Simulation summary

crystal; space group; system; theory; remark; result
Pt at the coincidence interface of Ru(0001) with bcc Ta(110); -; one solute atom per 0.76 nm², matched at 6:5 surface cells, rotated by 19.5°, Ta strained by 0.2% and -1.8%; r²SCAN; "not checked against measurements; an idealized interface, with no sites tried inside the Ta; the conductor would break within itself first"; free-surface segregation energy from a substitutional site in bulk Ru (negative if bound) (solute on the Ta fracture surface) -1.53 eV
gaseous CoCp(CO)(NMe3); -; name: carbonyl(cyclopentadienyl)(trimethylamine)cobalt; G0W0@ωB97X-D3(BJ)//ωB97X-D3(BJ); "not checked against measurements; a ground state's spin is unsure"; "binding energy of occupied level 19 (counted from the highest, with levels of like energy grouped) 13.5 eV; binding energy of occupied level 20 (counted from the highest, with levels of like energy grouped) 13.9 eV; binding energy of occupied level 21 (counted from the highest, with levels of like energy grouped) 14.6 eV; binding energy of occupied level 22 (counted from the highest, with levels of like energy grouped) 14.7 eV; binding energy of occupied level 23 (counted from the highest, with levels of like energy grouped) 14.8 eV; binding energy of occupied level 24 (counted from the highest, with levels of like energy grouped) 15.0 eV"
substitutional N on the O site in amorphous Ga-Zn-O (Ga:Zn = 1:2); -; on O site, pre-defect bond distances 1.85 Å to Ga and 2.01/2.01/2.10 Å to Zn, EC − EF = 0, w.r.t. ½N2 and ½O2; r²SCAN; "a learned potential made the glass; not checked against measurements, and a related check on crystals missed; a single hole may be bound too weakly; one site in one model; may include the glass's own relaxation"; formation energy (charge 0) 4.64 eV
rutile germania; P42/mnm, No. 136; Fe atom occupying a Ge lattice site, overall spin moment 2 μB when the defect charge is 0, 3 μB when it is -1, metastable arrangement when it is -1; HISS + one-dimensional multiphonon theory with HSE06 coupling; "a lower electronic state was found; depends on where the coupling is taken; such values missed their lab check badly, and real capture can be far faster"; direct multiphonon capture cross-section at 300 K (electron capture at charge 0) 8.6e-23 cm²
otherwise clean InN(11-20) surface; -; reaction C2H5* + H* → C2H6(g) (recombinative desorption) at two bonded surface atoms (In-C2H5 and N-H), lateral cell area of 1.40 nm²; r²SCAN+rVV10; not checked against measurements; "reaction energy (to the separated products) 1.05 eV; reaction energy (to the adsorbed products, before desorption) 0.69 eV; desorption energy of the gaseous product 0.36 eV"
reaction Al(N(CH3)2)(Cp)* → Al(N(CH3)2)* + (Cp)* on Al/Cu-terminated θ-CuAl2(101); -; -; harmonic transition-state theory on rev-vdW-DF2; this method missed its lab check on barriers; "log10 of the forward rate constant in s⁻¹ (200 °C) 8.0; log10 of the forward rate constant in s⁻¹ (300 °C) 8.7; log10 of the forward rate constant in s⁻¹ (400 °C) 9.3; log10 of the backward rate constant in s⁻¹ (300 °C, per site at unit coverages) 10.4"
S diffusion in bulk hcp Ru; -; -; PBEsol; the same calculation in r2SCAN missed its lab check; "energy of the substitutional S above the most stable state of S there 0.00 eV; energy of the pair of substitutional S and a vacancy on Ru sites above the most stable state of S there 2.05 eV; energy of the S interstitial or interstitialcy above the most stable state of S there 2.24 eV"
ordered Ga0.75Al0.25P; P-43m, No. 215; H at an interstitial site, alloy with an ordered atomic arrangement; r²SCAN; -; "distance from the H atom to its nearest neighbour, P (charge +1) 1.41 Å; distance from the H atom to its nearest neighbour, Al (charge -1) 1.73 Å"
(101) surface of α-cristobalite SiO2 with 4.9 Q³ silanols per nm²; -; "reaction O-SiH3* + H2Se → O-SiH2(SeH)* + H2 (co-reactant's ligand exchange; following O-H* + SiH3(NiPr2) → O-SiH3* + HNiPr2; the grafted Si is bonded to one O of the surface), lateral cell size 1.63 nm²"; HSE06-D3(BJ)//r²SCAN+rVV10; r2SCAN+rVV10 missed its lab check on barriers; "activation barrier (from the adsorbed state) 1.66 eV; transition-state energy (relative to the separated reactants) 1.18 eV; reverse barrier (from the adsorbed products) 2.06 eV"
hafnon (hafnium silicate); -; complex formed by an Al atom occupying a Si lattice site and a La atom occupying a Hf lattice site, charge -1, spin 1/2, about C1 symmetry, nucleus: La with 8 O at 2.30 to 2.48 Å, part of the defect, 4.8 Å from the atom with the most spin; r²SCAN on HSE06 geometries; -; net spin on the atom (in its Voronoi cell) 0.009 electrons
Ge-Ge bond of the germanium cluster model GeH2(OH)-GeH3 undergoing oxidation by H2O2 plus NH3 in aqueous solution; -; 3 additional explicit water molecules, 1 M preassociated etchant, single-step oxidation; ωB97M-V/SMD//B3LYP-D4; "this method missed its lab check; ωB97M-V's barriers for Ge and SiGe are far above those from measured etch rates"; "gas-phase electronic part of the Gibbs energy barrier at 25 °C 42.9 kJ/mol; continuum solvation part of the Gibbs energy barrier at 25 °C 7.4 kJ/mol; zero-point part of the Gibbs energy barrier at 25 °C 7.0 kJ/mol; thermal enthalpy part of the Gibbs energy barrier at 25 °C -1.3 kJ/mol; entropic (-TΔS) part of the Gibbs energy barrier at 25 °C 57.9 kJ/mol"
orthorhombic (Pca2_1) Hf0.5Zr0.5O2(001) ferroelectric capacitor with W(110) electrodes at zero bias; -; film of 8 cation layers, cation-ordered alloy, lattice-matched bcc W, sharp interfaces and one domain, cubic fluorite as the P = 0 reference, first metal plane of the top electrode made of Nb, P up, toward the top interface; LDA on r²SCAN+rVV10 geometries; the same calculation in HSE06 missed its lab check; "electron barrier (interface that the polarization points away from) 1.16 eV; electron barrier (interface that the polarization points toward) 0.96 eV; hole barrier (interface that the polarization points away from) 2.84 eV; hole barrier (interface that the polarization points toward) 3.04 eV"
sapphire (aluminum oxide); -; Be atom occupying an Al lattice site, charge 0, spin 1/2, about C1 symmetry, nucleus: O with 3 Al at 1.79 to 1.86 Å, 2.7 Å from the atom with the most spin; DD-PBE0 on HSE06 geometries; -; "isotropic ¹⁷O hyperfine coupling a -4.17 MHz; axial ¹⁷O hyperfine coupling b (A∥ = a + 2b) -4.03 MHz; quadrupole coupling eQVzz/h of ¹⁷O 3.55 MHz; net spin on the atom (in its Voronoi cell) 0.020 electrons"
Ir(111) (clean); -; band of the symmetric N-C stretch of CH3 bonded to N (4 modes per cell) at the reacting site after the step Ti(NMe2)4 → Ti(NMe2)3* + NMe2*, A_cell = 1.0 nm²; r²SCAN+rVV10; "such values missed their lab check in r2SCAN+rVV10; the product may have lower forms"; "harmonic wavenumber of the band's lowest mode 911 cm-1; harmonic wavenumber of the band's highest mode 953 cm-1"
AlH2(CH3) adsorbed on Al/Ru-terminated RuAl(110); -; -; detailed balance with unit sticking on rev-vdW-DF2; "this method missed its lab check on binding energies; a bond is so stretched that an adsorbate may be little more than its pieces"; "log10 of the desorption rate constant in s⁻¹ (200 °C) -24.9; log10 of the desorption rate constant in s⁻¹ (300 °C) -17.8; log10 of the desorption rate constant in s⁻¹ (400 °C) -12.8"
single H adatom supported on a MoSe2 monolayer sheet; -; -; transition-state theory on rev-vdW-DF2 with r²SCAN+rVV10's prefactor; the same calculation in r2SCAN+rVV10 missed its lab check on barriers; "rate per path of hopping in the easiest direction (25 °C) 4.3e-05 s⁻¹; rate per path of hopping in the easiest direction (100 °C) 0.15 s⁻¹; rate per path of hopping in the easiest direction (250 °C) 1700 s⁻¹; rate per path of hopping in the easiest direction (400 °C) 310000 s⁻¹"